the transition state of the gas-phase silylation Ta(N(CH3)2)5 + SiH2Cl2 → Ta(N(CH3)2)4(SiHCl2) + HN(CH3)2, singlet path, step 2 of 2 | ωB97X-D3(BJ) | H-N distance (bond that the reaction forms) 1.02 Å | H-N Mayer bond order (bond that the reaction forms) 0.89
gas-phase reaction Ru(chd)(CO)2 + cyclo[NHSiH2NHSiH2] → RuH(cyclo[NSiH2NHSiH2])(chd)(CO)2, second reactant: a molecular model of a silazane ring of two Si; surface modeled: silicon nitride; chd: 1,3-cyclohexadiene | ωB97X-D3(BJ) | H-N distance (broken bond, in the product) 2.44 Å | Ru-H Mayer bond order (new bond in the product) 0.88 | Ru-N Mayer bond order (new bond in the product) 0.57
TS‡ of the gas-phase silylation SiH2Cl2 + Mo(N(CH3)2)4 → HN(CH3)2 + Mo(N(CH3)2)3(SiHCl2), singlet channel, step 1 out of 2 | ωB97X-D3(BJ) | H-N distance (bond that the reaction forms) 1.25 Å | H-N Mayer bond order (bond that the reaction forms) 0.37
the gas-phase protolysis RhCl3 + (CH3)3CNH2 → Rh((CH3)3CNH)Cl2 + HCl | ωB97X-D3(BJ) | H-N distance (reacting bond in the second reactant) 1.02 Å | H-N Mayer bond order (reacting bond in the second reactant) 0.99
Rh in Fm-3m, H-N pair (interstitial H and interstitial N), 108-site supercell | r2SCAN meta-GGA | H-N distance (in the most stable configuration found) 4.66 Å
the reactant complex of the gas-phase protolysis Hf(N(CH3)2)4 + (CH3)2NNH2 → Hf(CH3N(CH3)NH)(N(CH3)2)3 + HN(CH3)2, singlet | ωB97X-D3(BJ) | H-N distance (bond that the reaction forms) 2.67 Å | H-N Mayer bond order (bond that the reaction forms) 0.00
product complex of the gas-phase protolysis Ru(Me-amd)2(CO)2 + HCl → Ru(Me-amd)Cl(CO)2 + HMe-amd, singlet; HMe-amd: N,N'-dimethylacetamidine, Me-amd: N,N'-dimethylacetamidinate | ωB97X-D3(BJ) | H-N distance (bond that the reaction forms) 1.02 Å | H-N Mayer bond order (bond that the reaction forms) 0.90
the reactant complex of the gas-phase protolysis Ti(N(CH3)2)2Cl2 + HCOOH → Ti(N(CH3)2)(HCOO)Cl2 + HN(CH3)2, singlet | ωB97X-D3(BJ) | H-N distance (bond that the reaction forms) 4.32 Å | H-N Mayer bond order (bond that the reaction forms) 0.00
reactant complex of the gas-phase addition Mo((CH3)3CN)2(N(CH3)2)2 + N2H4 → Mo((CH3)3CNH)((CH3)3CN)(N(CH3)2)2(NH2NH), S = 0 | ωB97X-D3(BJ) | H-N distance (bond that the reaction breaks) 1.02 Å | H-N Mayer bond order (bond that the reaction breaks) 0.96 | Mo-N distance (bond that the reaction forms) 3.85 Å | Mo-N Mayer bond order (bond that the reaction forms) 0.05 | H-N distance (bond that the reaction forms) 2.54 Å | H-N Mayer bond order (bond that the reaction forms) 0.00
transition state of the gas-phase silylation Rh(Me-amd)(CO)2 + SiH4 → Rh(SiH3)(CO)2 + HMe-amd, singlet path; HMe-amd: N,N'-dimethylacetamidine, Me-amd: N,N'-dimethylacetamidinate | ωB97X-D3(BJ) | H-N distance (forming bond) 1.66 Å | H-N Mayer bond order (forming bond) 0.17